WC gives Ba4Mg2Sb3As [Cm] a calculated bandgap of 0.7 eV.